DFT results

TM gives TaNbAs2Se2 (C2/c) (remark: doubtful: the cell and its end members may not have kept one structure) a ΔE_mix vs. Immm TaAsSe and Immm NbAsSe of -1.844 meV atom⁻¹.